compound & symmetry & case & method & remark & surface energy σ [J m⁻²] \\
\hline
VMo & Fd-3m & (110) surface, 17.2 Å film & DFT (PBEsol) & - & 3.0 \\
monoclinic cesium tetrafluoroarsenate(III) (CsAsF4) & C2, No. 5 & (1 0 0) face, 19.0 Å film & DFT (PBEsol) & - & 0.1 \\
trigonal TiMo2 & P-3m1, No. 164 & (10-11) face, 8.9 Å film & HSE03 & doubtful: it includes the strain energy of another functional's geometry & 2.8 \\
rhombohedral Cu7In6 & R-3m, No. 166 & (10-11) face, 8.9 Å film & DFT (PBEsol) & - & 0.8 \\
tetragonal Y4RuPt3 & P4/mmm, No. 123 & (1 1 0) face, 4.8 Å film & optPBE-vdW & doubtful: it includes the strain energy of another functional's geometry & 1.2 \\
hexagonal MgIn2 & P-62m, No. 189 & (10-10) face, 4.8 Å film & DFT-LDA & doubtful: it includes the strain energy of another functional's geometry & 0.7 \\
hexagonal Sc6PtTe2 & P-62m, No. 189 & (10-10) face, 13.4 Å film & DFT (PBEsol) & - & 1.0 \\
orthorhombic Ac4CoCl5 & Immm, No. 71 & (1 0 0) face, 4.0 Å film & r2SCAN+rVV10 & - & 0.6 \\